DFT results

rev-vdW-DF2 predicts that orthorhombic Nb2WReS8 (Amm2) (remark: doubtful: it includes the strain energy of another functional's geometry) has an energy measured from that of the Pmm2 ordering with an unlike-pair fraction of 0% of -63.35 meV atom⁻¹.